Ge$_{32}$As$_5$Se$_{63}$ glass was studied in r2SCAN with HSE06's shift (remark: a learned potential made the glass), where its refractive index at 1550 nm equals 2.579.
42.1SiO$_2$-18.4Al$_2$O$_3$-13.2B$_2$O$_3$-26.3ZnO glass (mol%) was studied in r2SCAN+rVV10 (remark: a learned potential made the glass), where its density equals 2.869 g/cm³, its Young's modulus equals 66.9 GPa, its mean coordination of the cations equals 3.92, its mean bond length equals 1.710 Å and its formation energy equals -2.71 eV/atom.